Simulation summary

an N dangling bond (backed by two Si) with added F near the interface of Si3N4 on the polar faces of GaN (1.8 Å into the amorphous Si3N4 from interface 2, the N face, (000-1), of GaN against Si3N4) was studied in TASK (remark: one site in one model; shallow levels aren't counted; a lower structure may be missing; the passivant doesn't stay bonded at the defect; the defect moves or rebonds away from this site; the carrier is trapped on other atoms nearby), where its equilibrium trap charge state with the Fermi level at Ev of GaN equals 1 e and its equilibrium charge state with EF at the conduction band edge of GaN equals -2 e. near-interface Ga vacancy in a pseudomorphic Al0.25Ga0.75N/GaN(0001) heterostructure (1.6 Å into GaN from interface 2, N-polarity (000-1) face of GaN touching Al0.25Ga0.75N, 4 bonds to N) was studied in r2SCAN (remark: one site in one model; shallow levels aren't counted; the defect moves or rebonds away from this site), where its equilibrium trap charge state with the Fermi level at Ev of GaN equals 3 e and its equilibrium charge state with EF at the conduction band edge of GaN equals -3 e. O_i near the SiO2/GaN interface, both polar faces of GaN (0.2 Å into the GaN from interface 1, the Ga face, (0001), of GaN against SiO2, bonded to 2 Ga + 1 N at charge +2, bonded to 3 Ga at charge -2) was studied in HISS (remark: one site in one model; shallow levels aren't counted), where its equilibrium trap charge state with the Fermi level at Ev of GaN equals 1 e and its equilibrium charge state with EF at the conduction band edge of GaN equals -2 e. H_i near the HfO2/GaN(0001) interface (in GaN, 0.1 Å from interface 2 on its N face (000-1) facing HfO2, relaxed with 1 N bond(s) at charge +1 and 2 Hf bond(s) at charge -1) was studied in HSE06 (remark: one site in one model; shallow levels aren't counted), where its equilibrium trap charge state with the Fermi level at Ev of GaN equals 1 e and its equilibrium charge state with EF at the conduction band edge of GaN equals -1 e. an N vacancy near the interface of pseudomorphic Al0.5Ga0.5N on GaN(0001) (1.6 Å into the GaN from interface 1, the Ga face, (0001), of GaN against Al0.5Ga0.5N, at a site bonded to 4 Ga) was studied in HSE06 (remark: one site in one model; shallow levels aren't counted), where its equilibrium trap charge state with the Fermi level at Ev of GaN equals 3 e and its equilibrium charge state with EF at the conduction band edge of GaN equals -1 e. Within HSE06, O_i near the Al2O3/GaN(0001) interface (5.4 Å into the GaN from interface 2, the N face, (000-1), of GaN against Al2O3, bonded to 4 Ga at charge +2, bonded to 2 Ga + 1 N at charge 0) (remark: one site in one model; shallow levels aren't counted; includes a wider rearrangement of the stack; the defect moves or rebonds away from this site) is found to have an equilibrium trap charge state with the Fermi level at Ev of GaN of 2 e and an equilibrium charge state with EF at the conduction band edge of GaN of 0.00 e.